DFT results

[PET-MAD-S 1.6 (machine-learned potential)] LiCaSb [P4/nmm]: shear modulus (Hill average) = 26.43 GPa, Young's modulus (Hill average) = 64.21 GPa, elastic constant C11 = 82.44 GPa, elastic constant C12 = 14.64 GPa, elastic constant C13 = 25.20 GPa, elastic constant C33 = 48.56 GPa
[DFT-PBEsol] RbSrIrH6 [F-43m] (remark: without LO-TO splitting): top optical phonon = 2002 cm-1
[hybrid DFT (HSE06)] Cu1 La1 Si1 [No. 194]: energy of formation = -0.69 eV/atom
[HSEsol] Mg2Cd2Hg2TeS5 [C2]: calculated band gap = 1.55 eV
[hybrid DFT (HSE06)] B4 Mo2 Sc1 [No. 71]: calculated band gap = 0.00 eV
[DFT (r2SCAN)] Ba1 O9 Sc4 Sr2 [No. 166]: energy of formation = -3.53 eV/atom
[hybrid DFT (HSE06)] Cr3Si-type Nb3Rh, (111) biaxial strain, ε = +2% (remark: without LO-TO splitting): top optical phonon = 317 cm-1
[PBEsol+SOC] Ca1 Co1 O8 S2 [No. 12]: largest spin moment on one atom = 2.623 μB, largest orbital moment on one atom, in size = 0.133 μB